[DFT-HSE06] Cs₆W₂O₉ (cesium tungsten oxide) in I4/m, no. 87: computed least direct gap = 3.26 eV
[DFT-r2SCAN] RbCu2PaS4 in C2/m: bulk modulus = 31 GPa
[r²SCAN+U] InWO₄ (indium tungsten oxide) in Cmmm, no. 65: density = 8.29 g/cm³, energy above competing phases = -34 meV/atom
[optB88-vdW] 2H-NbSe2 in P63/mmc: density = 6.26 g/cm³, energy above competing phases = -42 meV/atom, states at Fermi level = 0.99 per eV per atom; vs measured: density = 6.3 g/cm³
[DFT-r2SCAN] zircon-type ScAsO4 in I41/amd, (310) surface: surface energy = 0.86 J/m2
[DFT-r2SCAN] Co2BeSi in Fm-3m, interstitial H: binding energy of one added H atom = -1.44 eV, volume that one added H atom takes up = 4.4 Å³, change of the cell's net moment with one H atom added = 0.00 μB
[r²SCAN+rVV10] K2Ti3Sb2Te2 in P-3m1, orbitals: K Sb Te Ti: computed band gap of a free layer = 0.00 eV
[DFT-r2SCAN] (202̄1) ReAu₁₁Bi₆Sb₁₂Te₆ surface in P3, no. 143: surface energy = 0.47 J/m2
[DFT-r2SCAN] (110) ordered Sc₃In₀.₅Ga₀.₅ surface in Fm3̄m, no. 225: work function = 2.74 eV
[DFT-PBEsol] Sc₃C₂ (scandium carbide) in Fddd, no. 70: density = 3.41 g/cm³, energy above competing phases = 36 meV/atom, states at Fermi level = 0.14 per eV per atom
[r²SCAN+rVV10] CsHf₁₆Si₁₆Sb₉Te₇ in Cm, no. 8: bulk modulus = 42 GPa
[the study of doping limits (r²SCAN+rVV10, against HSE06's band edges)] NaLi₃TiTeSe₃ in Pnma, no. 62: p-type doping limit above the valence-band top = 1.11 eV, n-type doping limit below the conduction-band bottom = 0.74 eV, lower doping limit = 0.74 eV
[DFT-r2SCAN] RhPd₂As₆ (rhodium palladium arsenide) in P2₁/c, no. 14: density = 7.83 g/cm³, energy above competing phases = 10 meV/atom, cohesive energy = 3.84 eV/atom, states at Fermi level = 0.05 per eV per atom
[DFT-r2SCAN] Gd₂W₄O₁₅ (gadolinium tungsten oxide) in P2₁/c, no. 14, (111)-oriented surface: surface energy = 0.60 J/m2
[DFT-r2SCAN] β-HfB₂O₅: formation energy = -3.04 eV/atom
[DFT-r2SCAN] NbNi4In in P4/nmm: net magnetic moment = 0.00 μB/atom